Computed values

According to r²SCAN, Sr2YAgSe4 in P2/m has a lowest optical phonon at the zone centre (negative if imaginary) of 23.03 cm⁻¹, a mean electronic relative permittivity of 6.047 and a long-wavelength refractive index (mean over directions) of 2.459.
According to rVV10, ZrVSe₂Te₂ in #156 has a lowest optical phonon at the zone centre (negative if imaginary) of 25.61 cm⁻¹.
According to SG4, Mg3N2 in P63/mmc (-1.5% biaxial strain in the (0001) plane) has a lowest optical phonon at the zone centre (negative if imaginary) of 135.2 cm⁻¹.
According to r2SCAN+rVV10, MoSeTe in P-3m1 has a lowest optical phonon at the zone centre (negative if imaginary) of 19.85 cm⁻¹.
According to r²SCAN, SnHfSi₂O₇ in #5 has a lowest optical phonon at the zone centre (negative if imaginary) of 45.11 cm⁻¹, a mean electronic relative permittivity of 3.822 and a long-wavelength refractive index (mean over directions) of 1.955.
At the PET-OMat-S (machine-learned potential) level, Mn3Ni2 in Immm shows a lowest optical phonon at the zone centre (negative if imaginary) of 93.45 cm⁻¹.
At the HSE level, Mo₃Rh₂Ni in #187 shows a lowest optical phonon at the zone centre (negative if imaginary) of 68.94 cm⁻¹.
At the GGA-PBEsol level, AlBP₂ in #160 (+2% uniaxial strain along [0001], other dimensions held) shows a lowest optical phonon at the zone centre (negative if imaginary) of 136.1 cm⁻¹.
According to r²SCAN, CsK₂Cl₃ in #164 has a lowest optical phonon at the zone centre (negative if imaginary) of 55.27 cm⁻¹.
At the GGA-PBEsol level, cuprite Cu₂O (+0.75% uniaxial strain along [111]) shows a lowest optical phonon at the zone centre (negative if imaginary) of 67.40 cm⁻¹.
At the GGA-PBEsol level, δ-Pd₂Al₃ (at 3 GPa) shows a lowest optical phonon at the zone centre (negative if imaginary) of 153.2 cm⁻¹.
At the SevenNet-0 (machine-learned potential) level, K3NaTe2 in P-4m2 shows a lowest optical phonon at the zone centre (negative if imaginary) of 40.16 cm⁻¹.
At the PET-MAD-S 1.6 (machine-learned potential) level, TaNi₅ in #216 (-2.4% uniaxial strain along [111]) shows a lowest optical phonon at the zone centre (negative if imaginary) of 97.28 cm⁻¹.
At the MACE-MPA-0 (machine-learned potential) level, HgBiOTe in #67 (at 1.5 GPa) shows a lowest optical phonon at the zone centre (negative if imaginary) of -27.48 cm⁻¹.
According to HSE, La2Rh in R-3m has a lowest optical phonon at the zone centre (negative if imaginary) of 69.16 cm⁻¹.
At the LDA level, Ca₂AgSb in #225 shows a lowest optical phonon at the zone centre (negative if imaginary) of 80.73 cm⁻¹.
At the r²SCAN level, alpha-YC₂ (+2% biaxial strain in the (001) plane) shows a lowest optical phonon at the zone centre (negative if imaginary) of 294.7 cm⁻¹.
At the r²SCAN level, NaInO2 in I-42d shows a lowest optical phonon at the zone centre (negative if imaginary) of 153.5 cm⁻¹, a mean electronic relative permittivity of 3.444 and a long-wavelength refractive index (mean over directions) of 1.856.
According to rev-vdW-DF2, NbPt₂ in #71 has a lowest optical phonon at the zone centre (negative if imaginary) of 106.4 cm⁻¹.
At the GGA-PBEsol level, YIn2AlN4 in Cmmm shows a lowest optical phonon at the zone centre (negative if imaginary) of 94.61 cm⁻¹.
At the GGA-PBEsol level, Li₂MgSnSe₄ in #10 shows a lowest optical phonon at the zone centre (negative if imaginary) of 54.98 cm⁻¹.
According to CHGNet 0.3.0 (machine-learned potential), Ni₂Ga₂Sn in #164 has a lowest optical phonon at the zone centre (negative if imaginary) of -48.68 cm⁻¹.
According to r²SCAN, NbCoPb in #216 has a lowest optical phonon at the zone centre (negative if imaginary) of 180.1 cm⁻¹.
At the GGA-PBEsol level, ordered Sn₀.₆Si₀.₃Ge₀.₁ in #160 (at 4.5 GPa) shows a lowest optical phonon at the zone centre (negative if imaginary) of 23.51 cm⁻¹.